First-principles data

## gas-phase reaction GaF3 + H2O → GaF2(OH) + HF
transition-state theory on CCSD(T)//PBE0-D3(BJ) results
remark: not checked against measurements; the saddle lies below the separated products; the reactants first form a complex; the barrier from the reactants' complex may be much higher
log10 of the rate per molecule in s⁻¹ at a co-reactant partial pressure of 100 Pa and 200 °C: 6.1
log10 of the rate per molecule in s⁻¹ at a co-reactant partial pressure of 100 Pa and 300 °C: 5.9
log10 of the rate per molecule in s⁻¹ at a co-reactant partial pressure of 100 Pa and 400 °C: 5.5

## electron-induced heterolytic cleavage SbClBr → SbBr⁺ + Cl⁻ in the gas phase
ωB97M-V//ωB97X-D3(BJ) results
remark: not checked against measurements
0 K thermochemical limit for the reaction: 7.82 eV

## W_2/Si(100)-p(2×2), clean, asymmetric dimers, most stable structure located, not reacted with the substrate
DFT-PBEsol results
remark: the same calculation in r2SCAN+rVV10 missed its lab check; may include a change of the surface itself; rests on an intact structure that is metastable against reacting with the surface
energy gain per atom on clustering of isolated adatoms (positive if clustering is favourable): 0.23 eV
energy to remove one atom from the cluster as an isolated adatom: 0.46 eV
energy per atom relative to the bulk metal: 2.35 eV
Eb = (E_slab + n E_atom − E_cluster/slab)/n: 6.79 eV

## Y-doped wurtzite Al0.75Sc0.25N with Y on 8.33% of cation sites, (0001)-oriented film at 0% biaxial strain, single Al32Sc12Y4N48 special quasirandom structure
DFT-r2SCAN results
remark: not checked against measurements
a: 3.287 Å
unit-cell edge c: 5.047 Å

## low-density amorphous InGaZnO4 (5.53 g/cm³), O atom (neighbours Ga at 1.83 Å (which has 4 O), Ga at 1.90 Å (5 O), Zn at 1.97 Å (4 O)), no defects, quench #4, broadening = 1 eV, energy calibrated to expt. ZnO peak
LAK with a full core hole on r2SCAN geometries results
remark: such values missed their lab check; a learned potential made the glass
E_onset (O K-edge, σ = 0.25 Mb): 532.54 eV
centroid energy of the O K-edge absorption spectrum between 528 and 548 eV: 538.59 eV
O K-edge absorption peak energy (single peak): 535.0 eV

## hydrogenated amorphous silicon carbide (SiC:H) with 42% H (modelled as Si40C44H60), reaction Si-C + HF → Si-F + H-C of one molecule with one Si-C bond, at one 1.95 Å bond picked as typical, with the attacked Si bonded to 1 H and 3 C, and the leaving C to 4 Si at angles of 108°, 109° and 110° to the bond
PBE0-D3(BJ) on r2SCAN+rVV10 geometries results
remark: the glass is a bond-switching model; the highest of 2 saddles; a higher saddle may lie on the way
computed gamma-point energy gap of the simulation cell at the TS geometry: 4.30 eV

## amorphous HfO2 with 6.7 OH per nm², full inhibitor layer of 2,2,6,6-tetramethyl-3,5-heptanedione (enol) (bound by Hthd + OH* → C11H19O2* + H2O), 1.19 nm² cell, 1.7 molecules per nm²
HSE06-D3(BJ)//r2SCAN+rVV10 results
remark: r2SCAN+rVV10 missed its lab check on layers' densities and losses; one patch of a glass that a learned potential made
mean ΔE_rxn per molecule: -0.95 eV
ΔE_rxn for re-adsorbing the most weakly bound molecule: -0.97 eV

## gas-phase reaction WOF4 → WOF3 + F
ωB97M(2)//PBE0-D3(BJ) results
enthalpy change for the reaction at 298 K: 537.4 kJ mol⁻¹